Simulation summary

Si, Ta interstitial (Taᵢ), defect charge +1, total spin 1, approximate point group C3v
functional: HSE
remark: the ground state is unsure; sensitive to the k-mesh
total spin population on the Si atoms: 1.26 electrons
total spin population on the Ta atoms: 0.74 electrons